Calculated properties

Task: estimate the ωB97M-V/C-PCM//B3LYP-D4 result for the scission by aqueous HF₂⁻ of the Ti–N bond in a Ti(OH)₃-NHTi(OH)₃ cluster modeling the oxidized surface of titanium nitride (3 further explicit waters, etchant at 1 mol/L, a path on which the metal first binds the new group) (remark: this method missed its lab check; the metal has fewer neighbors than in many solids, so may react far more easily than its film; the metal may hold too few waters; ωB97M-V's barriers on metals are below measured ones; forms with a further bridge, which can be much lower, were left out).
Answer: Gibbs free energy barrier at 25 °C (largest rise from the reactants or any preceding minimum) 17.9 kJ/mol and log10 of the pseudo-first-order Eyring rate constant per bond in s⁻¹ at 25 °C and 1 mol/L etchant 9.7

Task: estimate the rev-vdW-DF2 result for an ordered monolayer of the carboxylic acid C12H22O2 (R-COOH → RCOO* + ½ H2, R = undec-10-enyl) on bare RuAl(110) (3.99 molecules per nm², 1 per cell) (remark: not checked against measurements; r2SCAN+rVV10's magnetism here may be an artefact).
Answer: monolayer formation energy per molecule from the uncoated substrate and the vapor (negative values favorable) -2.17 eV, area-normalized reaction energy with respect to the uncoated substrate and the vapor (negative values favorable) -8.6 eV/nm² and substrate work function before coating 4.95 eV